{"formula": "α-cristobalite SiO2(101) surface with 4.9 NH2 groups per nm²", "case": "Si atom (in Cl5Si2; bonded to 3 Cl and Si) of the adsorbed product of the step N-H* + Si2Cl6 → N-Si(SiCl3)Cl2* + HCl (SiCl3 = trichlorosilyl), coverage 0.61 per nm²", "xc": "PBEsol ΔSCF on r2SCAN+rVV10 geometries", "remark": "not checked against measurements; one of several forms of this termination; the surface is metastable, as it has a lower form; the product may have lower forms", "Si 2p3/2 binding energy minus that of Si bonded to 3 Cl and Si in gaseous Si2Cl6 [eV]": -1.70}
{"formula": "OH/H-terminated Ge(100)-(2×1) (one of each per dimer, all OH on the same side of the dimer row)", "case": "Si atom (in HISi; bonded to H and I, and to 2 O of the surface) of reacted SiH2I2 (split into H3IO2Si (with H2O2 from the slab, with no bond to the surface), H (on Ge) and I (on Ge)), coverage 0.78 per nm²", "xc": "r2SCAN ΔSCF on r2SCAN+rVV10 geometries", "remark": "not checked against measurements; other products may be lower", "ΔBE(Si 2p3/2) vs. Si bonded to 2 H and 2 I in SiH2I2(g) [eV]": -1.19, "initial-state ΔBE of Si 2p3/2 (reference: Si bonded to 2 H and 2 I in SiH2I2 vapor) [eV]": -0.42, "screening part of the silicon 2p3/2 core-level shift measured from Si with 2 H and 2 I bonded neighbours in SiH2I2 vapour [eV]": -0.77}